We ran r2SCAN+rVV10 on Rb6OI2 (Fm-3m, #225) and found that its E_f is -1.1 eV/atom.